According to r²SCAN+rVV10, a stepped Nb(110) surface with a single Rh adatom at a close-packed step (remark: this method missed its lab check on metal adatoms; the program warned about an electronic state; the slab's magnetism may be an artefact) has an E_ads(step foot) relative to the gas-phase atom (negative = exothermic) of -6.719 eV.